When Fe₂Li₆MnO₆ (space group C2/m, no. 12) is calculated with r2SCAN+U shifted to the HSE06 gap, the optical absorption edge at 1 μm⁻¹ (direct transitions only) is 3.57 eV, the calculated absorption onset relative to the band gap is 0.32 eV, the optical absorption edge at 10 μm⁻¹ (direct transitions only) is 5.35 eV, the direct absorption coefficient at 589 nm is 0.00 per μm and the ideal solar cell efficiency for a 0.5 μm thick absorber with direct absorption only is 0.8 %.